DFT results

## WSeTe (C2/m)
rVV10 results
volume: 24.6 Å³ per atom

## Hf2NbSe2Te4 (P3m1), [11-20] axis strained uniaxially by +1%
r2SCAN+D3(BJ) results
lattice constant a: 3.796 Å
lattice constant c: 19.82 Å
density: 7.464 g/cm³
mean distance to the nearest neighbour: 2.779 Å
shortest distance from Se to its first shell of neighbours: 2.675 Å
longest distance from Se to its first shell of neighbours: 2.685 Å

## Cu2CoIrS4 (Pm)
PET-OMat-S (machine-learned potential) results
formation energy: -0.29 eV per atom

## ZrZnSn2 (P4/mmm)
PET-OMat-S (machine-learned potential) results
formation energy: -0.19 eV per atom

## W2Rh2CuAl3 (P4mm)
PET-MAD-S 1.6 (machine-learned potential) results
volume: 14.3 Å³ per atom

## LiCa2NS (P4/mmm)
HSEsol results
computed band gap: 2.03 eV

## GeSi4 (I-4m2), at 1.5 GPa
Tersoff (force field) results
remark: without LO-TO splitting
highest zone-center phonon: 535 cm⁻¹

## Mn2AlB2 MAB phase (Cmmm)
PBEsol results
magnetic moment: 0.13 μB per atom

## LiO2Cl (C2/c)
r2SCAN results
bulk modulus: 35 GPa

## CrC (Fm-3m)
r2SCAN results
lattice constant a: 4.138 Å
density: 5.999 g/cm³
mean distance to the nearest neighbour: 2.069 Å
shortest distance from Cr to its first shell of neighbours: 2.069 Å
longest distance from Cr to its first shell of neighbours: 2.069 Å
experiment: a = 4.03 Å (NaCl type)

## Ti2Rh2BiAs (P-4m2)
LDA (VWN) results
hole mass (harmonic mean over directions): 0.591 m_e

## Mg5ZnS2Te4 (Cm)
HISS results
volume: 28.7 Å³ per atom